Computed values

fcc Cu Σ9 (221)[1-10] symmetrical tilt grain boundary with N impurity, 1 solute atom per 0.77 nm² by r2SCAN (remark: not checked against measurements) -> surface segregation energy from an interstitial site in bulk Cu, solute at its most stable site on either fracture surface (negative if bound) -0.95 eV
H at the Cu/SiO2 coincidence phase boundary, (111) plane of Cu against the O-terminated (0001) plane of α-quartz SiO2, one solute per 0.66 nm² of interface, lattice-matched at 4:1 surface cells with a 0° twist, mismatch strain of 2.8% and 2.8% taken up by SiO2 by r2SCAN (remark: not checked against measurements; an idealized interface, with no sites tried inside the SiO2; the conductor would break within itself first; the bare oxygen-rich face may have a lower form) -> E_seg,FS (interstitial site in bulk Cu, solute on the Cu fracture surface, negative if favourable) -1.31 eV
N at the coincidence interface of Cu(111) with β-Si3N4(0001), one solute atom per 0.50 nm², matched at 9:1 surface cells, rotated by 0°, Si3N4 strained by -0.3% and -0.3% by r2SCAN (remark: not checked against measurements; an idealized interface, with no sites tried inside the Si3N4; may not be fully relaxed; the conductor would break within itself first; the fracture surfaces are metastable; includes a transfer of charge that parted faces wouldn't have) -> free-surface segregation energy (interstitial, bulk Cu reference, solute on the Si3N4 fracture face, negative = binding) -1.18 eV